{"formula": "a-InGaZnO4", "case": "O atom (neighbours Zn at 1.94 Å (which has 4 O), In at 2.14 Å (5 O), In at 2.14 Å (5 O), In at 2.34 Å (7 O)), pristine, quenched model 7, 1 eV broadening, energies calibrated against the measured ZnO peak", "xc": "r2SCAN with a full core hole", "remark": "not checked against measurements; a learned potential made the glass", "X-ray absorption cross-section σ at O K-edge peak 1 of 2 [Mb]": 0.92, "absolute height of the 2nd of 2 peaks in the oxygen K-edge absorption spectrum [Mb]": 0.84}
{"formula": "a-InGaZnO (In:Ga:Zn = 2:1:1)", "case": "O atom (neighbours Ga at 1.87 Å (which has 5 O), Ga at 1.89 Å (4 O), In at 2.12 Å (5 O)), pristine, quenched model 2, 1 eV broadening, energies calibrated against the measured ZnO peak", "xc": "LAK with a full core hole on r2SCAN geometries", "remark": "not checked against measurements; a learned potential made the glass", "σ_abs at the only O K-edge peak [Mb]": 1.34}
{"formula": "a-InGaZnO (In:Ga:Zn = 1:3:6)", "case": "O atom (neighbours Zn at 1.86 Å (which has 4 O), Zn at 1.90 Å (5 O), Zn at 1.92 Å (4 O)), pristine, quenched model 1, 1 eV broadening, energies calibrated against the measured ZnO peak", "xc": "r2SCAN with half a core hole", "remark": "not checked against measurements; a learned potential made the glass", "X-ray absorption cross-section σ at O K-edge peak 1 of 3 [Mb]": 1.07, "absolute height of the 2nd of 3 peaks in the oxygen K-edge absorption spectrum [Mb]": 0.87, "σ_abs at the 3rd of 3 O K-edge peaks [Mb]": 0.60}
{"formula": "a-In2O3", "case": "O atom (neighbours In at 2.13 Å (which has 5 O), In at 2.15 Å (6 O), In at 2.51 Å (6 O), In at 2.54 Å (6 O); 1.97 Å from the defect) at an O vacancy (charge +2; the missing O was bonded to 4 In; nearest metals In at 2.0 Å, In at 2.4 Å, In at 2.5 Å, In at 2.7 Å and In at 3.2 Å), 1 eV smearing, energy calibration from the experimental ZnO peak position", "xc": "r2SCAN with half a core hole", "remark": "not checked against measurements; a learned potential made the glass; includes a lasting rearrangement of the glass", "X-ray absorption cross-section σ at O K-edge peak 1 of 2 [Mb]": 1.56, "absolute height of the 2nd of 2 peaks in the oxygen K-edge absorption spectrum [Mb]": 0.86}
{"formula": "amorphous In-Ga-Zn oxide (In:Ga:Zn = 2:1:2)", "case": "O atom (neighbours Zn at 1.95 Å (which has 4 O), In at 2.09 Å (6 O), In at 2.16 Å (6 O), In at 2.26 Å (6 O)), defect-free, quenched sample 2, 1 eV broadening, energy scale calibrated to ZnO's measured peak", "xc": "r2SCAN with half a core hole", "remark": "not checked against measurements; a learned potential made the glass", "X-ray absorption cross-section σ at O K-edge peak 1 of 2 [Mb]": 1.05, "absolute height of the 2nd of 2 peaks in the oxygen K-edge absorption spectrum [Mb]": 1.10}
{"formula": "amorphous indium gallium oxide with an atomic In:Ga ratio of 3:1", "case": "O atom (neighbours Ga at 1.86 Å (which has 5 O), In at 2.07 Å (5 O), In at 2.17 Å (6 O)), pristine, quenched model 4, 1 eV broadening, energies calibrated against the measured ZnO peak", "xc": "r2SCAN with half a core hole", "remark": "not checked against measurements; a learned potential made the glass", "X-ray absorption cross-section σ at O K-edge peak 1 of 3 [Mb]": 1.01, "absolute height of the 2nd of 3 peaks in the oxygen K-edge absorption spectrum [Mb]": 0.84, "σ_abs at the 3rd of 3 O K-edge peaks [Mb]": 0.67}
{"formula": "a-InGaZnO (In:Ga:Zn = 2:2:1)", "case": "O atom (neighbours In at 2.11 Å (which has 6 O), In at 2.16 Å (6 O), In at 2.27 Å (6 O), In at 2.39 Å (6 O)), pristine, quenched model 3, 1 eV broadening, energies calibrated against the measured ZnO peak", "xc": "r2SCAN with a full core hole", "remark": "not checked against measurements; a learned potential made the glass", "X-ray absorption cross-section σ at O K-edge peak 1 of 3 [Mb]": 1.13, "absolute height of the 2nd of 3 peaks in the oxygen K-edge absorption spectrum [Mb]": 0.85, "σ_abs at the 3rd of 3 O K-edge peaks [Mb]": 0.36}
{"formula": "a-InGaZnO (In:Ga:Zn = 1:1:4)", "case": "O atom (neighbours Ga at 1.94 Å (which has 5 O), Zn at 2.00 Å (4 O), Zn at 2.11 Å (5 O), In at 2.11 Å (5 O)), pristine, quenched model 1, 1 eV broadening, energies calibrated against the measured ZnO peak", "xc": "r2SCAN with a full core hole", "remark": "not checked against measurements; a learned potential made the glass", "X-ray absorption cross-section σ at O K-edge peak 1 of 2 [Mb]": 1.00, "absolute height of the 2nd of 2 peaks in the oxygen K-edge absorption spectrum [Mb]": 0.81}
{"formula": "amorphous In-Zn oxide (In:Zn = 1:3)", "case": "O atom (neighbours Zn at 1.98 Å (which has 4 O), Zn at 2.04 Å (4 O), Zn at 2.15 Å (5 O), In at 2.29 Å (5 O), Zn at 2.29 Å (5 O)), defect-free, quenched sample 2, 1 eV broadening, energy scale calibrated to ZnO's measured peak", "xc": "r2SCAN with a full core hole", "remark": "not checked against measurements; a learned potential made the glass", "X-ray absorption cross-section σ at O K-edge peak 1 of 3 [Mb]": 1.11, "absolute height of the 2nd of 3 peaks in the oxygen K-edge absorption spectrum [Mb]": 0.91, "σ_abs at the 3rd of 3 O K-edge peaks [Mb]": 0.38}
{"formula": "amorphous In-Ga-Zn oxide (In:Ga:Zn = 1:3:2)", "case": "O atom (neighbours Ga at 1.84 Å (which has 4 O), Ga at 1.86 Å (4 O), In at 2.16 Å (6 O)), defect-free, quenched sample 4, 1 eV broadening, energy scale calibrated to ZnO's measured peak", "xc": "r2SCAN with half a core hole", "remark": "not checked against measurements; a learned potential made the glass", "X-ray absorption cross-section σ at O K-edge peak 1 of 3 [Mb]": 1.10, "absolute height of the 2nd of 3 peaks in the oxygen K-edge absorption spectrum [Mb]": 1.27, "σ_abs at the 3rd of 3 O K-edge peaks [Mb]": 0.54}
{"formula": "a-InGaZnO (In:Ga:Zn = 5:1:6)", "case": "O atom (neighbours Zn at 2.01 Å (which has 4 O), In at 2.14 Å (5 O), In at 2.23 Å (5 O), In at 2.32 Å (6 O)), pristine, quenched model 4, 1 eV broadening, energies calibrated against the measured ZnO peak", "xc": "LAK with a full core hole on r2SCAN geometries", "remark": "not checked against measurements; a learned potential made the glass", "X-ray absorption cross-section σ at O K-edge peak 1 of 2 [Mb]": 0.98, "absolute height of the 2nd of 2 peaks in the oxygen K-edge absorption spectrum [Mb]": 0.98}
{"formula": "a-InGaZnO (In:Ga:Zn = 5:1:3)", "case": "O atom (neighbours Ga at 1.83 Å (which has 4 O), In at 2.03 Å (5 O), In at 2.15 Å (6 O)), pristine, quenched model 3, 1 eV broadening, energies calibrated against the measured ZnO peak", "xc": "LAK with a full core hole on r2SCAN geometries", "remark": "not checked against measurements; a learned potential made the glass", "X-ray absorption cross-section σ at O K-edge peak 1 of 3 [Mb]": 0.86, "absolute height of the 2nd of 3 peaks in the oxygen K-edge absorption spectrum [Mb]": 0.52, "σ_abs at the 3rd of 3 O K-edge peaks [Mb]": 0.37}
{"formula": "amorphous indium gallium oxide with an atomic In:Ga ratio of 1:1", "case": "O atom (neighbours Ga at 1.95 Å (which has 5 O), In at 2.08 Å (5 O), In at 2.27 Å (6 O), In at 2.39 Å (6 O)), pristine, quenched model 2, 1 eV broadening, energies calibrated against the measured ZnO peak", "xc": "LAK with a full core hole on r2SCAN geometries", "remark": "not checked against measurements; a learned potential made the glass", "X-ray absorption cross-section σ at O K-edge peak 1 of 3 [Mb]": 1.04, "absolute height of the 2nd of 3 peaks in the oxygen K-edge absorption spectrum [Mb]": 0.77, "σ_abs at the 3rd of 3 O K-edge peaks [Mb]": 0.60}
{"formula": "amorphous In-Ga-Zn oxide (In:Ga:Zn = 1:2:1)", "case": "O atom (neighbours Zn at 1.93 Å (which has 4 O), Zn at 1.94 Å (4 O), Zn at 2.01 Å (4 O), Ga at 2.02 Å (5 O)), defect-free, quenched sample 4, 1 eV broadening, energy scale calibrated to ZnO's measured peak", "xc": "LAK with a full core hole on r2SCAN geometries", "remark": "not checked against measurements; a learned potential made the glass", "X-ray absorption cross-section σ at O K-edge peak 1 of 3 [Mb]": 1.04, "absolute height of the 2nd of 3 peaks in the oxygen K-edge absorption spectrum [Mb]": 0.98, "σ_abs at the 3rd of 3 O K-edge peaks [Mb]": 0.53}
{"formula": "a-InGaZnO (In:Ga:Zn = 3:1:1)", "case": "O atom (neighbours In at 2.24 Å (which has 6 O), In at 2.28 Å (5 O), In at 2.32 Å (6 O), Zn at 2.32 Å (5 O), In at 2.38 Å (6 O)), pristine, quenched model 3, 1 eV broadening, energies calibrated against the measured ZnO peak", "xc": "r2SCAN with a full core hole", "remark": "not checked against measurements; a learned potential made the glass", "X-ray absorption cross-section σ at O K-edge peak 1 of 2 [Mb]": 1.01, "absolute height of the 2nd of 2 peaks in the oxygen K-edge absorption spectrum [Mb]": 0.93}
{"formula": "amorphous In-Ga-Zn oxide (In:Ga:Zn = 4:2:3)", "case": "O atom (neighbours Ga at 2.03 Å (which has 5 O), In at 2.07 Å (5 O), In at 2.16 Å (5 O)), defect-free, quenched sample 2, 1 eV broadening, energy scale calibrated to ZnO's measured peak", "xc": "r2SCAN with half a core hole", "remark": "not checked against measurements; a learned potential made the glass", "X-ray absorption cross-section σ at O K-edge peak 1 of 4 [Mb]": 0.76, "absolute height of the 2nd of 4 peaks in the oxygen K-edge absorption spectrum [Mb]": 0.85, "σ_abs at the 3rd of 4 O K-edge peaks [Mb]": 0.75, "σ_peak (O K-edge, peak 4 of 4) [Mb]": 0.86}